First-principles data

* LuBi(PO4)2 in I-4m2: DFT (r2SCAN) net spin moment 0.00 Bohr magnetons per atom
* calcite-type AlBO3, point defect V_B^×: DFT (r2SCAN) change in net magnetic moment per vacancy 3 μB
* CuIn in C2/m: DFT (r2SCAN) net spin moment 0.00 Bohr magnetons per atom
* CdIr2Se4 in Fd-3m, point defect H_i: the study of a defect (r²SCAN, against HSE06's band edges) E_f(defect) at EF = (EV + EC)/2 for the most favorable chemical potentials 1.87 eV